crystal & space group & theory & elongation ratio of the Wulff shape & flatness of the minimum-surface-energy crystal shape & surface area fraction of the dominant form on the equilibrium crystal shape [%] & area-weighted mean surface energy from the Wulff construction [J/m2] & energy of formation for a particle 5 nanometres in size [eV per atom] & particle sphericity from the Wulff construction \\
\hline
tetragonal ordered Mg$_{0.4}$Cd$_{0.6}$Se & I-4m2 & r²SCAN+rVV10 & 1 & 1.04 & 62 & 0.54 & -0.891 & 0.91 \\